[PBEsol+SOC] MnFe5PtCo (Amm2), at 7.5 GPa: DOS near E_F (about ±0.2 eV) = 0.886 states/eV per atom, max. atomic spin moment m_s = 2.647 μ_B, maximum absolute local orbital moment = 0.071 μ_B
[DFT-PBEsol] Co6FeHf2 (C2/m), biaxial ε_∥ = +3%, (010) plane: DOS near E_F (about ±0.2 eV) = 1.384 states/eV per atom, near-E_F spin polarization = -53.03 %, max. atomic spin moment m_s = 1.992 μ_B, ⟨σ_∥⟩ (tension positive) = 8.619 GPa
[HISS] Nb2Rh (Fmmm): DOS near E_F (about ±0.2 eV) = 0.762 states/eV per atom, average electron speed at the Fermi level = 5.127 10⁵ m/s, Voigt–Reuss–Hill shear modulus = 44.63 GPa, Young's modulus (Voigt–Reuss–Hill average) = 125.5 GPa, isotropic Poisson ratio (VRH) = 0.407, isotropic aggregate V_P = 5.377 km s⁻¹
[LAK] HfPd2Se3Te3 (P3m1): DOS near E_F (about ±0.2 eV) = 0.298 states/eV per atom
[r2SCAN+SOC] BiLa2Te2Y (Imm2), +1.2% uniaxial deformation along [001]: DOS near E_F (about ±0.2 eV) = 0.552 states/eV per atom
[DFT-PBEsol] AlC2TeTi4 (P-6m2): DOS near E_F (about ±0.2 eV) = 0.312 states/eV per atom
[DFT-PBEsol] Bi2O2Te (I4/mmm), -0.5% uniaxial deformation along [110]: DOS near E_F (about ±0.2 eV) = 0.059 states/eV per atom, ΔE vs. the undeformed cell = 0.252 meV atom⁻¹, uniaxial stress σ (positive in tension) = -0.699 GPa
[DFT-PBEsol] D023 MnPd3, biaxial ε_∥ = -3%, (001) plane: DOS near E_F (about ±0.2 eV) = 0.915 states/eV per atom, near-E_F spin polarization = -3.95 %, max. atomic spin moment m_s = 3.839 μ_B, ΔE vs. the undeformed cell = 16.24 meV atom⁻¹, ⟨σ_∥⟩ (tension positive) = -6.700 GPa [measured: unstrained MnPd3 (long-period Cu3Au-type superlattice, I4/mmm): ordered moment 4.1 μB (powder, for Mn, neutron diffraction)]
[DFT-PBEsol] CoMnSi (I4mm): DOS near E_F (about ±0.2 eV) = 0.642 states/eV per atom, average electron speed at the Fermi level = 2.776 10⁵ m/s, near-E_F spin polarization = 63.82 %, Voigt–Reuss–Hill shear modulus = 104.1 GPa, Young's modulus (Voigt–Reuss–Hill average) = 271.9 GPa, elastic stiffness c11 = 382.9 GPa
[r2SCAN+SOC] AgCa2CuLa2Pd2 (Cm), external pressure of 1 GPa: DOS near E_F (about ±0.2 eV) = 0.663 states/eV per atom
[hybrid DFT (HSE06)] SiMnSe4 (C2/m), +1% biaxial strain in the (100) plane, other dimensions held: DOS near E_F (about ±0.2 eV) = 0.104 states/eV per atom, near-E_F spin polarization = 67.58 %, max. atomic spin moment m_s = 3.757 μ_B
[LAK] GaMnNi6 (P4/mmm), -1.6% uniaxial deformation along [001]: DOS near E_F (about ±0.2 eV) = 0.420 states/eV per atom, near-E_F spin polarization = -26.91 %, max. atomic spin moment m_s = 3.714 μ_B
[HSE12s] Au2GaSn2 (Cmc2_1), +1.2% uniaxial deformation along [010]: DOS near E_F (about ±0.2 eV) = 0.225 states/eV per atom, ΔE vs. the undeformed cell = 0.772 meV atom⁻¹, uniaxial stress σ (positive in tension) = 0.914 GPa
[DFT-PBEsol] CrFe5Pd (R3m): DOS near E_F (about ±0.2 eV) = 1.375 states/eV per atom, near-E_F spin polarization = 2.77 %, max. atomic spin moment m_s = 2.437 μ_B
[DFT (r2SCAN)] ordered GeS1.5Te0.5, free-standing 2D crystal: DOS near E_F (about ±0.2 eV) = 0.209 states/eV per atom
[r2SCAN+SOC] InLa2MgNi (P4/mmm), applied [110]–[001] shear of +1.5%: DOS near E_F (about ±0.2 eV) = 0.781 states/eV per atom, ΔE vs. the undeformed cell = 0.450 meV atom⁻¹, stress in shear = 0.338 GPa
[optB86b-vdW] Co4Ga3Al (R-3m), at 6 GPa: DOS near E_F (about ±0.2 eV) = 0.621 states/eV per atom
[BEEF-vdW] CuPtZr4 (I422): DOS near E_F (about ±0.2 eV) = 1.117 states/eV per atom
[DFT (LDA)] HfS2 (P6_3/mmc): DOS near E_F (about ±0.2 eV) = 0.203 states/eV per atom
[DFT-PBEsol] Au4CeIn2Y (P4/mmm) (remark: doubtful): DOS near E_F (about ±0.2 eV) = 1.023 states/eV per atom, max. atomic spin moment m_s = 0.557 μ_B
[OFR2] CoRu7W2 (P3m1): DOS near E_F (about ±0.2 eV) = 0.914 states/eV per atom, near-E_F spin polarization = -2.31 %, max. atomic spin moment m_s = 0.946 μ_B
[AM05] AlB2-type B2Mo: DOS near E_F (about ±0.2 eV) = 0.492 states/eV per atom, average electron speed at the Fermi level = 6.469 10⁵ m/s
[DFT (r2SCAN)] Au2SbSe (R-3m): DOS near E_F (about ±0.2 eV) = 0.391 states/eV per atom, average electron speed at the Fermi level = 8.591 10⁵ m/s
[DFT (r2SCAN)] HfPd8 (I4/mmm): DOS near E_F (about ±0.2 eV) = 0.867 states/eV per atom
[AM05] MoNb4Ti (F-43m): DOS near E_F (about ±0.2 eV) = 1.091 states/eV per atom
[DFT-PBEsol] Mo2CrMn (Fm-3m): DOS near E_F (about ±0.2 eV) = 1.007 states/eV per atom, average electron speed at the Fermi level = 3.222 10⁵ m/s, Voigt–Reuss–Hill shear modulus = 106.5 GPa, Young's modulus (Voigt–Reuss–Hill average) = 283.9 GPa, elastic stiffness c11 = 449.8 GPa, elastic stiffness c12 = 199.7 GPa
[MS-PBEl] Ge2V (P6_222): DOS near E_F (about ±0.2 eV) = 0.619 states/eV per atom, total energy with respect to the MoSi2 structure type = -30.01 meV atom⁻¹
[r2SCAN-L] AlMn4 (I4/m): DOS near E_F (about ±0.2 eV) = 1.284 states/eV per atom
[rVV10] Fe4GaOs2Sn (Amm2), biaxial ε_∥ = -1.2%, (010) plane: DOS near E_F (about ±0.2 eV) = 0.995 states/eV per atom, near-E_F spin polarization = -21.08 %, max. atomic spin moment m_s = 2.085 μ_B
[mBEEF] Al4Fe3Mn2 (P-3m1) (remark: doubtful: the cells may be in different spin or electronic states, so their differences needn't come from the stated change): DOS near E_F (about ±0.2 eV) = 0.493 states/eV per atom, near-E_F spin polarization = -6.85 %, max. atomic spin moment m_s = 3.124 μ_B
[hybrid DFT (HSE06)] CuNi4Rh5 (P4/mmm), at the lattice parameters of Ni4Pt5Cu (remark: doubtful: a missing or small moment may come from starting with too little spin, or none): DOS near E_F (about ±0.2 eV) = 0.911 states/eV per atom
[DFT-PBEsol] AgHg2InSc4 (R-3m), at the lattice parameters of Sc4AgZn2In: DOS near E_F (about ±0.2 eV) = 1.096 states/eV per atom